Nb2S3Se (space group P-6m2) (P3m1 order with 15% unlike pairs) was studied in LDA (remark: doubtful: it includes the strain energy of another functional's geometry), where its configurational energy relative to the ordered P3m1 structure containing 20% unlike pairs equals 4.286 meV atom⁻¹.
Within r2SCAN, Mg2CdZnO4 (space group P3m1, No. 156) (ordered P3m1 structure with 10% unlike-atom pairs) is found to have a configurational energy relative to the ordered P3m1 structure containing 20% unlike pairs of 5.154 meV atom⁻¹.